DFT results

Q: What does scalar-relativistic r2SCAN give for the isolated neutral Li–Na diatomic system (lowest-energy spin-unrestricted solution found)?
A: The N↑ − N↓ at 0.6 Å separation is 0.00, the N↑ − N↓ at 0.7 Å separation is 0.00, the N↑ − N↓ at 0.8 Å separation is 0.00, the N↑ − N↓ at 0.9 Å separation is 0.00, the N↑ − N↓ at 1 Å separation is 0.00 and the N↑ − N↓ at 1.1 Å separation is 0.00.

Q: What does scalar-relativistic r2SCAN give for the isolated neutral H–Ba diatomic system (lowest-energy spin-unrestricted solution found)?
A: The N↑ − N↓ at 0.5 Å separation is 1, the N↑ − N↓ at 0.6 Å separation is 1, the N↑ − N↓ at 0.7 Å separation is 1, the N↑ − N↓ at 0.8 Å separation is 1, the N↑ − N↓ at 0.9 Å separation is 1 and the N↑ − N↓ at 1 Å separation is 1.